Calculated properties

At the r2SCAN level, MgCu₃ (space group P4̄m2) shows a magnetic moment of 0.00 μB per atom.
According to HSE06, Rb₂MgO₂ (space group Ibam) has a theoretical band gap of 4.11 eV.
According to r²SCAN+rVV10, CsSbSe₂ (space group P1̄) has a magnetic moment of 0.00 μB per atom.
At the r²SCAN+rVV10 level, the (0001) surface of Ba2PI (space group R-3m) (remark: may be polar) shows a surface energy of 0.85 J/m².